## otherwise H-terminated Si(001)-(2×1), reaction SiH2Cl2(g) → SiHCl2* + H* (dissociative adsorption) at the two atoms of one dimer (bare Si and bare Si), 2.36 nm² surface cell
r²SCAN+rVV10 results
remark: not checked against measurements
adsorption energy before reaction (negative if bound): -0.35 eV
overall reaction energy, from the separated reactants to the product: -2.48 eV

## amorphous SiO2 surface bearing 4.1 OH groups per nm², reaction O-H* + SiMe3Cl → O-SiMe3* + HCl (first ligand exchange), 1.45 nm² surface cell
rev-vdW-DF2//r²SCAN+rVV10 results
remark: not checked against measurements; one patch of a glass that a learned potential made; the reference surface relaxed to a lower form
adsorption energy before reaction (negative if bound): -0.80 eV
E(separated products) − E(separated reactants): -0.22 eV
energy change from the separated reactants to the separated products, at the energetically preferred site found: -0.29 eV
product-complex energy relative to the separated reactants (products adsorbed, not yet desorbed): -0.51 eV
ΔE_des of the gaseous product: 0.28 eV